Calculations on IrPtPd2Ge4 in Pm with LAK (remark: doubtful: it includes the strain energy of another functional's geometry) yield an IrPdGe2–PtPdGe2 mixing energy (Pmn21 endmembers as reference) of -0.523 meV/atom.